First-principles data

r2SCAN+rVV10 gives C16H10AgClN2O4 (Pc, monoclinic) an elastic constant (C44) of 9.5 GPa, an elastic constant (C55) of 6.9 GPa, an elastic constant (C66) of 4.7 GPa, an elastic constant (C15) of 1.5 GPa, an elastic constant (C25) of -0.9 GPa and an elastic constant (C35) of -1.4 GPa.

r2SCAN predicts that WRh5Pt2 (I4/mmm) has a unscreened plasma energy of free electrons of 5.35 eV, a least unscreened plasma energy over polarisations of 4.15 eV, a plasmonic quality −ε1/ε2 at 633 nm of 0.49, a sunlight absorbed by an opaque piece of 25 %, a daylight through a 10 nm film of 9 % and a width of hyperbolic range of 0.00 eV.